Relaxed structures from a DFT study of K on Mg's site in MgZn3Se4 (P-43m)

They can include metastable forms and reference structures, such as a clean host or a free molecule. Learned potentials proposed many of the starting structures, and made any amorphous part.

A periodic cell (KMg5Se24Zn18, charge -1), relaxed in r2SCAN:
48
Lattice="-5.7376 -5.7376 5.7376 -5.7376 5.7376 5.7376 -5.7376 0 -11.4751" pbc="T T T"
Se -7.167 1.425 -7.257
Se -10.037 -1.482 -7.166
Mg -5.704 -0.006 -5.799
Zn -8.567 2.815 -5.783
K -11.478 -5.648 -5.728
Zn -8.557 -2.825 -5.705
Se -7.133 -1.412 -4.262
Se -9.994 1.464 -4.27
Se -13.107 4.051 -4.101
Se -9.768 -4.045 -4.028
Zn -5.74 -2.869 -2.852
Zn -14.313 -0.054 -2.885
Zn -8.6 -0.004 -2.881
Zn -2.921 0.019 -2.924
Zn -11.446 -2.81 -2.834
Zn -11.502 2.8 -2.83
Se -4.248 -1.487 -1.483
Se -7.201 1.481 -1.491
Se -9.984 4.237 -1.488
Se -7.168 -4.243 -1.398
Se -10.009 -1.383 -1.418
Se -12.962 1.417 -1.412
Mg -5.715 0.008 -0.072
Zn -8.604 -2.814 -0.005
Zn -8.605 2.857 -0.003
Mg -11.498 0.006 0.069
Se -10.039 -4.241 1.392
Se -7.202 -1.384 1.412
Se -4.244 1.417 1.405
Se -12.965 -1.49 1.478
Se -10.01 1.48 1.483
Se -7.228 4.239 1.48
Zn -11.47 -2.868 2.845
Zn -5.762 -2.81 2.826
Zn -5.702 2.808 2.818
Zn -2.899 -0.059 2.878
Zn -14.287 0.018 2.92
Zn -8.609 -0.003 2.874
Se -7.435 -4.047 4.025
Se -4.112 4.067 4.099
Se -10.075 -1.413 4.255
Se -7.21 1.465 4.259
Zn -8.651 -2.823 5.699
Mg -5.737 0.017 5.735
Mg -11.506 -0.009 5.793
Zn -8.644 2.811 5.766
Se -7.174 -1.481 7.162
Se -10.043 1.425 7.247

A periodic cell (KMg5Se24Zn18, charge +1), relaxed in r2SCAN:
48
Lattice="-5.7376 -5.7376 5.7376 -5.7376 5.7376 5.7376 -5.7376 0 -11.4751" pbc="T T T"
Se -7.162 1.428 -7.238
Zn -8.54 -2.808 -5.751
Mg -5.697 -0.011 -5.771
K -11.449 -5.634 -5.722
Zn -8.57 2.809 -5.749
Se -7.153 -1.419 -4.253
Se -9.996 1.465 -4.266
Se -13.124 4.058 -4.087
Se -9.73 -4.006 -3.998
Zn -14.317 0.001 -2.892
Zn -8.594 0.011 -2.871
Zn -2.92 -0.041 -2.927
Zn -5.736 2.865 -2.88
Zn -11.477 -2.803 -2.808
Zn -11.472 2.809 -2.827
Se -4.258 -1.491 -1.475
Se -7.204 1.483 -1.486
Se -9.994 4.238 -1.476
Se -7.189 -4.246 -1.44
Se -9.995 -1.399 -1.423
Se -12.956 1.426 -1.425
Mg -5.734 0.004 -0.064
Zn -8.607 -2.847 -0.004
Zn -8.609 2.842 -0.005
Mg -11.482 0.006 0.064
Se -10.023 -4.25 1.432
Se -7.217 -1.406 1.419
Se -4.252 1.427 1.419
Se -12.955 -1.496 1.468
Se -10.007 1.482 1.483
Se -7.225 4.236 1.466
Zn -5.737 -2.813 2.808
Zn -5.749 2.808 2.815
Zn -14.289 -0.046 2.92
Zn -8.618 0.005 2.864
Zn -2.891 -0.006 2.88
Zn -11.473 2.866 2.873
Se -7.452 -4.037 4.012
Se -4.08 4.053 4.065
Se -4.296 -1.478 4.295
Se -10.058 -1.423 4.251
Se -7.217 1.464 4.257
Zn -8.662 -2.82 5.733
Mg -5.737 0.044 5.734
Zn -8.646 2.809 5.74
Mg -11.517 -0.016 5.763
Se -7.177 -1.482 7.171
Se -10.053 1.427 7.225

A periodic cell (KMg5Se24Zn18, charge +1, atomic moments summing to 1.3 μB), relaxed in r2SCAN:
48
Lattice="-5.7376 -5.7376 5.7376 -5.7376 5.7376 5.7376 -5.7376 0 -11.4751" pbc="T T T"
Se -10.025 -1.493 -7.177
Se -7.197 1.422 -7.221
K -11.441 -5.362 -5.762
Zn -8.516 -2.819 -5.765
Mg -5.704 -0.014 -5.773
Zn -8.608 2.811 -5.749
Se -7.152 -1.427 -4.251
Se -10.008 1.449 -4.262
Se -13.017 4.145 -4.191
Se -9.67 -3.974 -3.919
Zn -2.937 -0.084 -2.955
Zn -8.598 0.011 -2.874
Zn -11.498 2.814 -2.861
Zn -5.746 2.856 -2.877
Zn -11.518 -2.819 -2.791
Se -4.254 -1.506 -1.471
Se -7.2 1.462 -1.476
Se -10.008 4.217 -1.467
Se -7.179 -4.244 -1.429
Se -10 -1.412 -1.43
Se -12.958 1.414 -1.449
Mg -5.716 -0.007 -0.056
Zn -8.604 -2.84 -0.004
Zn -8.606 2.829 -0.006
Mg -11.499 -0.002 0.056
Se -10.03 -4.244 1.422
Se -7.214 -1.42 1.435
Se -4.254 1.412 1.442
Se -12.961 -1.507 1.47
Se -10.01 1.464 1.472
Se -7.21 4.218 1.463
Zn -5.685 -2.822 2.79
Zn -5.727 2.807 2.847
Zn -2.867 -0.059 2.861
Zn -8.616 0.012 2.872
Zn -11.465 2.858 2.869
Zn -14.278 -0.085 2.954
Se -7.534 -3.981 3.921
Se -10.064 -1.425 4.248
Se -4.171 4.117 4.158
Se -7.209 1.451 4.261
Mg -5.738 0.018 5.735
Zn -8.697 -2.822 5.752
Mg -11.51 -0.014 5.772
Zn -8.597 2.821 5.753
Se -7.184 -1.501 7.169
Se -10.013 1.423 7.214
Zn -8.598 -0.054 8.597

A periodic cell (KMg5Se24Zn18, atomic moments summing to 0.7 μB), relaxed in r2SCAN:
48
Lattice="-5.7376 -5.7376 5.7376 -5.7376 5.7376 5.7376 -5.7376 0 -11.4751" pbc="T T T"
Se -7.16 1.412 -7.25
Se -10.024 -1.481 -7.185
Mg -5.692 -0.013 -5.78
Zn -8.555 -2.823 -5.724
Zn -8.544 2.779 -5.741
Se -7.148 -1.419 -4.264
Se -10 1.462 -4.268
Se -13.046 4.124 -4.164
Se -9.787 -4.051 -4.038
Zn -5.732 -2.865 -2.864
Zn -14.291 -0.002 -2.915
Zn -8.595 0.003 -2.876
Zn -2.917 -0.002 -2.925
Zn -11.469 -2.815 -2.822
Zn -11.498 2.82 -2.846
Se -4.247 -1.487 -1.482
Se -7.2 1.483 -1.492
Se -9.991 4.232 -1.484
Se -7.178 -4.245 -1.432
Se -10.002 -1.398 -1.428
Se -12.956 1.43 -1.426
K -17.066 0.043 -0.14
Mg -5.726 0.001 -0.076
Zn -8.603 -2.839 -0.009
Zn -8.606 2.846 -0.007
Mg -11.485 0.01 0.053
Se -10.03 -4.243 1.417
Se -7.205 -1.403 1.413
Se -4.246 1.413 1.407
Se -12.96 -1.484 1.467
Se -10.008 1.479 1.478
Se -7.222 4.247 1.463
Zn -5.747 -2.815 2.819
Zn -5.756 2.783 2.792
Zn -11.473 -2.864 2.851
Zn -14.301 -0.012 2.921
Zn -8.613 -0.001 2.861
Zn -2.876 -0.049 2.859
Se -7.42 -4.061 4.044
Se -4.011 3.975 3.996
Se -10.061 -1.418 4.255
Se -7.216 1.461 4.261
Zn -8.656 -2.83 5.716
Mg -5.722 0.028 5.716
Mg -11.504 0 5.769
Zn -8.628 2.829 5.759
Se -7.164 -1.48 7.153
Se -10.038 1.437 7.229

A periodic cell (KMg5Se24Zn18, charge +1), relaxed in r2SCAN with forces of up to 0.14 eV/Å left:
48
Lattice="-5.7376 -5.7376 5.7376 -5.7376 5.7376 5.7376 -5.7376 0 -11.4751" pbc="T T T"
Zn -8.307 -0.11 -8.631
Se -9.91 -1.385 -7.3
Se -6.998 1.453 -7.25
Zn -8.627 -2.747 -5.684
Mg -5.613 0.01 -5.695
Zn -8.32 2.532 -5.607
Se -12.752 -1.377 -4.418
Se -7.179 -1.358 -4.255
Se -10.01 1.5 -4.27
Se -9.979 -4.087 -4.22
Zn -11.544 2.948 -2.929
Zn -11.354 -2.716 -2.849
Zn -5.788 -2.727 -2.773
Zn -8.585 0.058 -2.842
Zn -2.967 0.238 -2.788
Se -10.045 4.319 -1.56
Se -13.007 1.515 -1.499
Se -7.206 -4.196 -1.417
Se -9.976 -1.335 -1.404
Se -4.333 -1.275 -1.369
Se -7.249 1.579 -1.436
K -16.207 -0.377 -0.566
Zn -8.789 2.895 -0.061
Zn -8.583 -2.772 0.024
Mg -11.525 0.083 -0.002
Mg -5.821 0.181 0.107
Se -13.056 -1.381 1.409
Se -7.511 4.439 1.378
Se -10.055 -4.105 1.48
Se -7.234 -1.348 1.527
Se -10.128 1.57 1.51
Se -3.92 1.576 1.505
Zn -8.8 0.004 2.838
Zn -11.576 -2.772 2.85
Zn -5.797 -2.779 2.93
Zn -14.396 0.174 2.879
Zn -6.534 3.024 2.947
Se -4.171 3.216 3.185
Se -7.109 -4.276 4.279
Se -10.085 -1.465 4.3
Se -7.479 1.424 4.348
Zn -8.408 -2.749 5.555
Mg -5.617 0.141 5.55
Mg -11.521 0.015 5.766
Zn -8.717 3.013 5.823
Se -7.082 4.302 7.027
Se -10.101 1.533 7.217
Zn -8.283 0.294 8.146

A periodic cell (KMg5Se24Zn18, charge +1, atomic moments summing to 1.3 μB), relaxed in r2SCAN:
48
Lattice="-5.7376 -5.7376 5.7376 -5.7376 5.7376 5.7376 -5.7376 0 -11.4751" pbc="T T T"
Se -7.18 1.447 -7.266
Zn -8.522 -2.753 -5.761
Mg -5.696 0.021 -5.798
Zn -8.563 2.812 -5.745
Se -7.15 -1.378 -4.264
Se -10.018 1.5 -4.289
Se -9.687 -3.935 -3.935
Zn -2.949 -0.032 -2.97
Zn -5.714 -2.832 -2.887
Zn -8.604 0.062 -2.9
Zn -11.526 2.91 -2.917
Zn -11.516 -2.76 -2.808
Se -4.251 -1.456 -1.489
Se -9.997 -1.363 -1.456
Se -12.968 1.492 -1.485
Se -7.198 1.52 -1.516
Se -9.999 4.262 -1.501
Se -7.169 -4.198 -1.446
Mg -5.728 0.042 -0.093
Zn -8.609 -2.798 -0.029
Mg -11.501 0.061 0.004
Zn -8.606 2.871 -0.035
Se -10.035 -4.197 1.399
Se -12.959 -1.444 1.431
Se -7.227 -1.364 1.401
Se -4.257 1.448 1.411
Se -10.016 1.514 1.44
Se -7.219 4.277 1.437
Zn -11.48 -2.817 2.829
Zn -5.723 -2.753 2.758
Zn -2.839 -0.046 2.794
Zn -8.626 0.063 2.842
Zn -5.784 2.819 2.795
Zn -14.267 -0.037 2.94
Se -7.541 -3.942 3.925
Se -4.038 4.014 3.996
Se -4.269 -1.457 4.247
Se -10.062 -1.374 4.221
Se -7.224 1.495 4.249
K -5.459 -5.327 5.442
Zn -8.709 -2.775 5.734
Mg -5.712 0.055 5.68
Mg -11.489 0.041 5.759
Zn -8.57 2.918 5.76
Se -7.168 -1.457 7.124
Se -10.006 1.498 7.199
Se -7.179 4.297 7.158
Zn -8.556 0.022 8.53

A periodic cell (KMg5Se24Zn18, atomic moments summing to 0.7 μB), relaxed in r2SCAN with forces of up to 0.11 eV/Å left:
48
Lattice="-5.7376 -5.7376 5.7376 -5.7376 5.7376 5.7376 -5.7376 0 -11.4751" pbc="T T T"
Zn -8.638 -0.052 -8.531
Se -7.191 1.443 -7.235
Se -10 4.218 -7.191
Se -10.041 -1.507 -7.135
Mg -5.753 -0.048 -5.799
Zn -8.61 2.842 -5.778
Zn -8.598 -2.926 -5.667
Mg -11.499 0.001 -5.707
Se -12.931 -1.5 -4.267
Se -7.166 -1.481 -4.268
Se -9.978 1.427 -4.268
Se -9.969 -4.28 -4.23
Se -13.169 3.896 -3.94
Zn -2.925 -0.036 -2.994
Zn -11.411 -2.899 -2.878
Zn -8.582 -0.037 -2.879
Zn -5.747 2.862 -2.903
Zn -14.353 -0.095 -2.816
Zn -11.406 2.715 -2.755
Se -7.197 -4.262 -1.469
Se -4.21 -1.494 -1.471
Se -10.011 -1.445 -1.462
Se -7.19 1.459 -1.497
Se -9.972 4.231 -1.465
Se -12.964 1.373 -1.392
Mg -5.686 0.021 -0.073
Zn -8.607 -2.86 -0.039
K -0.611 0.069 -0.03
Zn -8.581 2.835 -0.005
Mg -11.469 -0.045 0.061
Se -10.057 -4.264 1.378
Se -7.194 -1.403 1.372
Se -4.209 1.418 1.434
Se -12.97 -1.503 1.471
Se -9.994 1.464 1.468
Se -7.181 4.218 1.472
Zn -5.667 -2.785 2.761
Zn -8.588 -0.004 2.843
Zn -14.339 0.006 2.859
Zn -5.64 2.84 2.871
Zn -11.454 2.852 2.873
Se -7.549 -3.883 3.842
Se -10.069 -1.407 4.232
Se -7.177 1.446 4.242
Zn -8.671 -2.772 5.731
Mg -11.533 0.001 5.743
Zn -8.617 2.75 5.736
Se -10.024 1.386 7.226

A periodic cell (KMg5Se24Zn18, charge -1), relaxed in r2SCAN:
48
Lattice="-5.7376 -5.7376 5.7376 -5.7376 5.7376 5.7376 -5.7376 0 -11.4751" pbc="T T T"
Se -7.221 1.448 -7.246
Mg -5.742 0.015 -5.801
Zn -8.64 2.82 -5.771
Zn -8.581 -2.803 -5.695
K -11.525 -5.488 -5.649
Se -7.158 -1.384 -4.251
Se -10.043 1.461 -4.25
Se -9.74 -3.995 -3.959
Zn -8.632 0.009 -2.863
Zn -2.956 0.019 -2.933
Zn -5.771 2.88 -2.888
Zn -11.474 -2.801 -2.805
Zn -5.773 -2.839 -2.834
Zn -11.548 2.799 -2.817
Se -4.269 -1.47 -1.464
Se -7.232 1.493 -1.479
Se -10.027 4.236 -1.475
Se -7.185 -4.235 -1.381
Se -10.043 -1.362 -1.391
Se -13.008 1.425 -1.397
Mg -5.744 0.027 -0.058
Zn -8.63 -2.811 0.004
Zn -8.633 2.865 0.007
Mg -11.54 0.026 0.09
Se -10.082 -4.227 1.393
Se -7.236 -1.368 1.421
Se -4.272 1.431 1.425
Se -13.011 -1.488 1.481
Se -10.05 1.504 1.497
Se -7.253 4.236 1.496
Zn -5.791 -2.807 2.818
Zn -5.726 2.81 2.848
Zn -2.925 -0.061 2.881
Zn -14.314 0.001 2.948
Zn -8.647 0.02 2.878
Se -7.482 -4.032 4.001
Se -4.216 4.125 4.175
Se -4.335 -1.478 4.314
Se -10.108 -1.401 4.259
Se -7.243 1.465 4.275
Zn -8.685 -2.827 5.695
Mg -11.533 -0.003 5.81
Mg -5.784 0.008 5.757
Zn -8.662 2.819 5.781
Se -7.227 -1.488 7.193
Se -10.066 1.432 7.256
Se -7.373 4.08 7.361
Zn -8.636 -0.06 8.625

A periodic cell (KMg5Se24Zn18, atomic moments summing to 0.7 μB), relaxed in r2SCAN:
48
Lattice="-5.7376 -5.7376 5.7376 -5.7376 5.7376 5.7376 -5.7376 0 -11.4751" pbc="T T T"
Se -7.17 1.424 -7.245
Mg -5.701 -0.004 -5.781
Zn -8.572 2.805 -5.761
K -11.47 -5.631 -5.721
Zn -8.548 -2.818 -5.734
Se -7.147 -1.415 -4.261
Se -9.999 1.462 -4.267
Se -13.107 4.061 -4.103
Se -9.757 -4.03 -4.018
Zn -5.733 -2.863 -2.859
Zn -14.316 -0.033 -2.886
Zn -8.597 0.006 -2.873
Zn -2.918 -0.016 -2.931
Zn -11.471 -2.81 -2.816
Zn -11.483 2.803 -2.828
Se -4.248 -1.486 -1.474
Se -7.201 1.482 -1.489
Se -9.993 4.238 -1.478
Se -7.178 -4.244 -1.426
Se -10.006 -1.395 -1.421
Se -12.96 1.421 -1.421
Mg -5.722 0.01 -0.069
Zn -8.605 -2.835 -0.004
Zn -8.606 2.847 -0.004
Mg -11.488 0.009 0.066
Se -10.032 -4.244 1.418
Se -7.205 -1.396 1.413
Se -4.248 1.425 1.415
Se -12.962 -1.49 1.467
Se -10.009 1.483 1.482
Se -7.22 4.237 1.47
Zn -5.742 -2.815 2.809
Zn -5.729 2.805 2.818
Zn -11.475 -2.864 2.853
Zn -14.289 -0.02 2.924
Zn -8.612 0.005 2.865
Zn -2.896 -0.033 2.877
Se -7.436 -4.047 4.021
Se -4.112 4.072 4.1
Se -4.299 -1.479 4.301
Se -10.062 -1.415 4.255
Se -7.211 1.462 4.258
Zn -8.656 -2.822 5.717
Mg -5.737 0.029 5.735
Zn -8.642 2.8 5.75
Mg -11.511 -0.007 5.773
Se -7.175 -1.481 7.166
Se -10.043 1.422 7.236

A periodic cell (KMg11Se48Zn36, charge -1), relaxed in r2SCAN:
96
Lattice="5.7376 11.4751 5.7376 5.7376 5.7376 -11.4751 -5.7376 11.4751 -5.7376" pbc="T T T"
Se 1.471 15.738 -12.948
K 5.74 5.81 -11.462
Mg 0.007 11.491 -11.468
Zn 2.862 14.338 -11.489
Mg 0 17.211 -11.491
Zn 2.88 20.102 -11.477
Se 4.263 9.996 -10.007
Se 1.475 12.947 -10.003
Se -1.469 15.743 -10.015
Se 4.269 15.725 -10.012
Se 1.472 18.682 -10.019
Se 4.266 21.503 -10
Zn 5.763 8.653 -8.56
Zn 2.868 11.459 -8.617
Zn -0.012 14.335 -8.609
Zn 5.738 14.332 -8.601
Zn 2.878 17.211 -8.623
Zn 0 20.075 -8.613
Zn 5.738 20.094 -8.617
Zn 2.848 22.944 -8.59
Zn 5.699 25.78 -8.565
Se 4.265 7.209 -7.211
Se 1.464 10.004 -7.208
Se -1.472 12.945 -7.211
Se 4.255 12.935 -7.21
Se 1.482 15.73 -7.234
Se 7.213 15.725 -7.215
Se 4.286 18.67 -7.222
Se 1.458 21.467 -7.197
Se 7.162 21.537 -7.229
Se 4.233 24.382 -7.153
Se 7.211 10.071 -7.147
Zn 2.868 8.597 -5.75
Mg 0.033 17.219 -5.783
Zn 2.893 20.075 -5.752
Zn 8.562 20.121 -5.773
Mg 0.009 5.754 -5.733
Mg -0.013 11.471 -5.738
Mg 5.695 11.48 -5.706
Zn 2.863 14.338 -5.737
Zn 8.571 14.301 -5.699
Zn -2.82 14.39 -5.712
Mg 5.759 17.202 -5.748
Se 1.473 7.21 -4.265
Se -1.471 10 -4.267
Se 4.243 9.992 -4.256
Se 1.46 12.943 -4.268
Se 4.281 15.73 -4.281
Se -1.405 15.809 -4.267
Se 1.507 18.644 -4.328
Se 7.225 18.671 -4.277
Se 4.327 21.457 -4.314
Se 7.145 12.907 -4.234
Se 9.826 15.563 -4.087
Se -4.044 13.171 -4.046
Zn 2.859 5.722 -2.872
Zn -0.011 8.602 -2.877
Zn 2.852 11.471 -2.858
Zn 0.009 14.368 -2.86
Zn -2.847 17.217 -2.853
Zn 2.89 17.213 -2.888
Zn 0.043 20.044 -2.909
Zn 5.756 20.064 -2.892
Zn 2.912 22.906 -2.904
Zn -2.827 11.494 -2.828
Zn 5.722 14.335 -2.843
Zn 8.569 17.171 -2.828
Se 1.644 21.308 -1.643
Se 1.472 4.259 -1.477
Se -1.467 7.193 -1.47
Se 4.265 7.199 -1.484
Se 1.464 9.988 -1.468
Se 1.481 15.769 -1.471
Se 4.325 18.648 -1.5
Se -1.463 18.699 -1.469
Se 4.252 12.931 -1.449
Se -1.416 12.965 -1.425
Se 7.161 15.721 -1.413
Mg 0.001 5.719 -0.003
Zn 2.873 8.594 0
Mg 0.003 11.458 0.003
Mg 5.733 11.467 0.021
Zn 8.583 14.327 0.017
Zn 2.861 14.361 0.007
Mg 0.003 17.234 0.002
Zn 2.909 20.045 -0.039
Se 1.426 12.957 1.427
Se 4.25 15.801 1.426
Se 1.467 7.191 1.467
Se 4.262 9.989 1.469
Se 7.203 12.933 1.486
Se 1.469 18.704 1.469
Zn 2.836 11.49 2.833
Zn 5.706 14.384 2.821
Zn 2.85 17.218 2.851
Se 4.059 13.154 4.054

A periodic cell (KMg11Se48Zn36, charge +1), relaxed in r2SCAN:
96
Lattice="5.7376 11.4751 5.7376 5.7376 5.7376 -11.4751 -5.7376 11.4751 -5.7376" pbc="T T T"
Se 1.48 18.773 -15.703
Zn 2.824 17.313 -14.34
Se 1.495 15.748 -12.982
Se 4.039 24.297 -12.869
Mg 0.211 11.531 -11.573
Zn -2.792 14.333 -11.53
Zn 2.891 14.366 -11.509
Mg 0.032 17.202 -11.498
Zn 2.885 20.098 -11.49
Se 4.277 9.998 -10.034
Se 7.154 12.931 -10.043
Se 1.51 13.007 -9.977
Se -1.441 15.745 -10.01
Se 4.277 15.752 -10.017
Se 1.486 18.686 -10.025
Se 4.302 21.504 -10.044
Zn -2.467 11.719 -9.047
Zn 2.919 11.484 -8.651
Zn 5.792 20.132 -8.659
Zn 5.698 25.894 -8.653
Zn 0.209 8.584 -8.622
Zn 5.713 8.592 -8.604
Zn 8.46 11.392 -8.644
Zn 0.028 14.402 -8.574
Zn 5.747 14.368 -8.606
Zn 2.874 17.218 -8.637
Zn 8.575 17.356 -8.552
Zn 0.021 20.081 -8.64
Zn 2.916 22.948 -8.619
Se 4.364 18.655 -7.286
Se 4.276 7.167 -7.221
Se 1.549 10.02 -7.204
Se 7.147 9.978 -7.177
Se -1.475 12.936 -7.204
Se 4.282 12.956 -7.226
Se 7.238 15.747 -7.226
Se 7.313 21.437 -7.25
Se 1.521 21.457 -7.221
Se 4.349 24.394 -7.228
Se 1.476 15.832 -7.134
Zn 3.112 20.177 -5.904
Mg 0.033 11.451 -5.775
Zn 2.877 14.33 -5.76
Mg 5.795 17.206 -5.761
Zn 8.732 19.996 -5.797
Mg 0.2 5.621 -5.725
Zn 2.917 8.572 -5.747
Mg 5.723 11.49 -5.734
Zn -2.894 14.391 -5.673
Mg -0.034 17.309 -5.686
Zn -2.532 8.181 -5.583
Zn 8.554 14.401 -5.617
Se -1.538 10.023 -4.362
Se 10.123 15.777 -4.41
Se 4.528 21.475 -4.374
Se 1.502 7.213 -4.264
Se 4.276 10.003 -4.271
Se 1.467 12.946 -4.294
Se 4.365 15.667 -4.319
Se -1.439 15.795 -4.251
Se 7.299 18.641 -4.316
Se 1.872 18.71 -4.255
Se 7.205 12.901 -4.242
Zn 8.741 17.147 -2.977
Zn 2.895 5.736 -2.868
Zn -0.047 8.6 -2.94
Zn 2.87 11.476 -2.891
Zn 0.011 14.339 -2.885
Zn 5.778 14.281 -2.843
Zn 3.096 17.037 -2.804
Zn -0.767 20.14 -2.834
Se 1.595 20.363 -2.575
Se 1.39 10.023 -1.558
Se 1.496 4.263 -1.494
Se -1.471 7.207 -1.511
Se 4.275 7.244 -1.467
Se 4.287 12.907 -1.465
Se -1.438 12.962 -1.471
Se 1.519 15.739 -1.502
Se 7.316 15.692 -1.543
Se 4.516 18.561 -1.504
K 0.998 22.444 -0.526
Mg -0.013 5.712 -0.051
Zn 2.721 8.583 -0.107
Mg 0.03 17.217 -0.07
Mg 5.78 11.428 -0.012
Mg 0.003 11.481 -0.006
Zn 2.911 14.332 -0.013
Se 4.039 10.102 1.316
Se 1.469 12.977 1.422
Se 7.225 12.95 1.43
Se 4.336 15.73 1.421
Se 1.47 18.653 1.45
Zn 2.925 17.17 2.825
Zn 5.694 14.322 2.917
Se 4.393 12.839 4.295

A periodic cell (KMg11Se48Zn36, atomic moments summing to 0.7 μB), relaxed in r2SCAN:
96
Lattice="5.7376 11.4751 5.7376 5.7376 5.7376 -11.4751 -5.7376 11.4751 -5.7376" pbc="T T T"
Zn 0.067 14.233 -14.226
Se 1.496 15.74 -12.928
Zn 2.807 8.73 -11.49
Zn 2.887 14.344 -11.454
Mg 0.007 17.201 -11.473
Zn 2.865 20.084 -11.483
Mg 5.732 22.958 -11.475
Mg -0.003 11.49 -11.403
Zn -2.863 14.344 -11.441
Se 7.126 18.712 -10.083
Se 4.284 10.01 -9.999
Se 7.209 12.947 -10.001
Se 1.491 12.956 -9.98
Se 4.286 15.741 -9.99
Se -1.459 15.75 -9.993
Se 1.475 18.679 -10.009
Se 4.249 21.499 -10.013
Zn 0.022 8.601 -8.615
Zn 5.814 8.607 -8.613
Zn 2.895 11.485 -8.592
Zn 0.004 14.343 -8.584
Zn 5.766 14.358 -8.59
Zn 2.877 17.213 -8.61
Zn 0.005 20.072 -8.611
Zn 5.708 20.1 -8.621
Zn 2.85 22.925 -8.585
Zn 2.825 5.737 -8.506
Se 4.293 7.21 -7.207
Se 1.484 10.006 -7.211
Se 7.218 10.037 -7.186
Se -1.46 12.937 -7.21
Se 4.287 12.96 -7.199
Se 1.485 15.743 -7.207
Se 7.25 15.761 -7.195
Se 4.283 18.674 -7.212
Se 1.457 21.465 -7.191
Se 7.129 21.563 -7.234
Se 4.238 24.358 -7.131
Mg 0.011 17.209 -5.753
Mg -0.007 5.804 -5.737
Zn 2.874 8.597 -5.749
Mg 5.696 11.442 -5.738
Mg 0.001 11.467 -5.741
Zn 8.55 14.239 -5.734
Zn -2.854 14.319 -5.709
Zn 2.871 14.339 -5.729
Mg 5.753 17.215 -5.734
K 10.88 17.246 -5.738
Zn 2.881 20.069 -5.741
Se 1.482 7.216 -4.261
Se -1.463 10.002 -4.272
Se 4.252 9.987 -4.256
Se 1.468 12.942 -4.269
Se 4.279 15.742 -4.274
Se -1.447 15.764 -4.276
Se 1.477 18.668 -4.297
Se 7.255 18.676 -4.281
Se 4.287 21.453 -4.274
Se 7.134 12.884 -4.238
Se -4.214 12.98 -4.236
Se 9.722 15.377 -3.901
Zn 0.088 2.97 -2.964
Zn 2.884 5.754 -2.857
Zn -0.01 8.607 -2.876
Zn -2.867 11.5 -2.894
Zn 2.85 11.466 -2.869
Zn 5.707 14.333 -2.852
Zn -0.006 14.351 -2.877
Zn -2.855 17.208 -2.877
Zn 2.874 17.222 -2.887
Zn 0.063 20.093 -2.865
Zn 2.878 22.9 -2.847
Se 1.496 4.284 -1.461
Se -1.469 7.204 -1.468
Se 4.279 7.215 -1.462
Se 1.464 9.994 -1.47
Se 4.247 12.932 -1.46
Se -1.464 12.959 -1.467
Se 1.463 15.767 -1.486
Se -1.461 18.688 -1.477
Se 4.282 18.685 -1.498
Se 1.5 21.46 -1.495
Se 7.147 15.723 -1.404
Mg 0.003 5.741 -0.001
Zn 2.869 8.603 0
Mg -0.036 11.452 -0.038
Mg 5.73 11.475 0.007
Zn 2.848 14.363 -0.028
Zn 2.87 20.113 -0.044
Se 4.248 15.796 1.412
Se 1.477 18.69 1.449
Se 4.267 10.003 1.47
Se 7.221 12.926 1.469
Zn 2.804 11.495 2.759
Zn 2.861 17.236 2.85
Se 3.965 13.334 3.883

A periodic cell (KMg11Se48Zn36, charge -1), relaxed in r2SCAN:
96
Lattice="5.7376 11.4751 5.7376 5.7376 5.7376 -11.4751 -5.7376 11.4751 -5.7376" pbc="T T T"
Se 1.478 15.747 -12.944
Mg 0.001 11.507 -11.465
Zn 2.865 14.339 -11.484
Mg 0.005 17.219 -11.487
Zn 2.892 20.114 -11.466
K 5.748 5.916 -11.409
Se 4.273 9.994 -10.002
Se 1.48 12.953 -9.997
Se -1.465 15.748 -10.015
Se 4.267 15.732 -10.012
Se 1.478 18.69 -10.021
Se 4.272 21.521 -9.999
Zn 2.873 11.461 -8.615
Zn -0.008 14.341 -8.608
Zn 5.733 14.332 -8.61
Zn 2.875 17.215 -8.625
Zn 5.737 20.097 -8.623
Zn 2.846 22.961 -8.599
Zn 5.7 25.796 -8.567
Zn 5.789 8.679 -8.534
Se 4.276 7.218 -7.215
Se 1.464 10.01 -7.207
Se 4.253 12.945 -7.212
Se -1.469 12.956 -7.205
Se 1.483 15.737 -7.232
Se 7.2 15.736 -7.227
Se 4.282 18.678 -7.229
Se 1.457 21.477 -7.205
Se 7.153 21.549 -7.23
Se 4.233 24.394 -7.16
Se 7.227 10.103 -7.125
Zn 2.871 8.602 -5.751
Mg 0.044 17.241 -5.79
Mg 5.754 17.215 -5.751
Zn 2.897 20.092 -5.759
Zn 8.562 20.13 -5.779
Mg 0.006 5.782 -5.74
Mg -0.007 11.481 -5.737
Mg 5.688 11.498 -5.7
Zn 2.863 14.344 -5.74
Zn 8.566 14.317 -5.714
Zn -2.789 14.415 -5.697
Se 1.481 7.218 -4.261
Se -1.465 10.009 -4.265
Se 4.245 9.999 -4.258
Se 1.461 12.955 -4.267
Se 4.278 15.742 -4.285
Se -1.378 15.837 -4.257
Se 1.507 18.666 -4.329
Se 7.224 18.682 -4.281
Se 4.315 21.477 -4.308
Se 7.145 12.925 -4.237
Se 9.841 15.578 -4.112
Se -3.985 13.215 -3.996
Zn 2.863 5.725 -2.87
Zn -0.006 8.604 -2.875
Zn 5.741 8.605 -2.883
Zn 2.853 11.481 -2.867
Zn 0.015 14.375 -2.85
Zn -2.839 17.232 -2.851
Zn 2.885 17.224 -2.895
Zn 0.032 20.06 -2.913
Zn 5.751 20.075 -2.895
Zn 2.892 22.92 -2.89
Zn -2.801 11.496 -2.808
Zn 5.722 14.356 -2.841
Zn 8.578 17.181 -2.839
Se 1.595 21.347 -1.613
Se 1.479 4.26 -1.469
Se -1.464 7.2 -1.467
Se 4.269 7.208 -1.491
Se 1.469 9.994 -1.474
Se 4.25 12.942 -1.46
Se 1.483 15.783 -1.472
Se -1.459 18.713 -1.466
Se 4.306 18.669 -1.503
Se -1.401 12.977 -1.405
Se 7.162 15.741 -1.415
Mg 0.003 5.722 -0.001
Zn 2.87 8.593 -0.009
Mg 0.007 11.449 0.002
Mg 5.731 11.479 0.007
Zn 8.582 14.337 0.013
Zn 2.866 14.369 -0.001
Mg 0.006 17.247 0
Zn 2.89 20.071 -0.038
Se 1.418 12.97 1.407
Se 4.251 15.819 1.417
Se 1.47 7.195 1.465
Se 4.258 9.997 1.452
Se 7.196 12.944 1.483
Se 1.466 18.717 1.467
Zn 2.816 11.486 2.801
Zn 5.702 14.396 2.821
Zn 2.85 17.233 2.85
Se 4.036 13.157 4.027
